First-principles data

Compound  Symmetry  Case  Theory  Mean outward shift of the defect site's first shell of neighbours [Å]  Largest shift of a host atom [Å]
tetragonal TaMoN  P4/nmm, no. 129  neutral N vacancy, 24-atom cell  PBE  -0.022  0.121
Ta2SiGe  Imm2  neutral Ge vacancy, 32-atom cell  PBE  -0.059  0.101
orthorhombic Sn2GeSi5  Cmm2, no. 35  neutral Si-on-Sn antisite, 32-atom cell  r²SCAN  -0.174  0.176
orthorhombic HfTiGe2O8  Immm, no. 71  neutral O vacancy (next to 2 Ge and 1 Ti), 36-atom cell  PBEsol  0.076  0.207
monoclinic W4Ge3Si5  Pm, no. 6  neutral Si vacancy (site 5 of 5), 24-atom cell  PBEsol  -0.031  0.179
HgZnSSe  P3m1  neutral Zn-on-Hg antisite (site 4 of 4), 48-atom cell  PBE  -0.184  0.210
trigonal SnSi2Ge3  P3m1, no. 156  neutral Si-on-Ge antisite (next to 1 Si and 3 Sn), 24-atom cell  PBEsol  -0.032  0.038
orthorhombic Ga3AlAs4  Amm2, no. 38  neutral As vacancy (next to 2 Al and 2 Ga), 32-atom cell  PBEsol  -0.282  0.370
cubic ThB6  Pm-3m, no. 221  neutral B vacancy, 28-atom cell  r²SCAN  -0.055  0.071
trigonal Sn2SSe3  P3m1, no. 156  neutral Sn-on-S antisite, 24-atom cell  PBE+D3(BJ)  -0.001  0.237
CoNiCu  P3m1  neutral Co vacancy, 27-atom cell  PBEsol  -0.021  0.053
trigonal InGaN2  P3m1, no. 156  neutral In-on-Ga antisite, 36-atom cell  LDA  0.156  0.158